When orthorhombic MnAgScO4 (space group Pmc21) is calculated with r2SCAN, the largest local spin magnetic moment μ_spin is 3.020 μ_B.
We ran PBEsol on LiFeF3 (space group Cmc21) and found that its largest local spin magnetic moment μ_spin is 3.499 μ_B.
When Ca3CuVO6 (space group C2/c) is calculated with r2SCAN, the largest local spin magnetic moment μ_spin is 0.950 μ_B.
When AlCrO3 (space group R3c) is calculated with HSE06, the largest local spin magnetic moment μ_spin is 2.939 μ_B.
We ran r2SCAN on a 2D form of CrVI6 and found that its largest local spin magnetic moment μ_spin is 2.913 μ_B.
When Pb2MnS3 (space group C2/m) is calculated with PBEsol, the largest local spin magnetic moment μ_spin is 4.162 μ_B.
We ran PBE on Ba3Mn4Hg6In (space group Immm) and found that its largest local spin magnetic moment μ_spin is 3.820 μ_B.
When orthorhombic Cr2OSBr2 (space group Pmm2) is calculated with PBEsol, the largest local spin magnetic moment μ_spin is 3.321 μ_B.